1. DyTi$_2$InGa$_3$ (Fmm2), +1.8% shear strain between [001] and [010]: PBEsol density of states within about 0.2 eV of the Fermi level 1.770 states/eV per atom, spin polarisation near the Fermi level -54.23 %, largest spin moment on one atom 4.711 μB, shear stress 0.602 GPa
2. Mo$_3$Pt$_5$ (Pmm2), +1.2% uniaxial strain along [100]: PBEsol density of states within about 0.2 eV of the Fermi level 0.883 states/eV per atom, energy relative to the unstrained cell 1.627 meV/atom, uniaxial stress, positive in tension 2.920 GPa